DFT results

Nb3VO10 in Pm by HSE06+D3 (remark: doubtful: the cell and its end members may not have kept one structure) => energy relative to the composition-weighted average of V$_2$O$_5$ and Nb$_2$O$_5$ in their Pmmn forms 13.46 meV per atom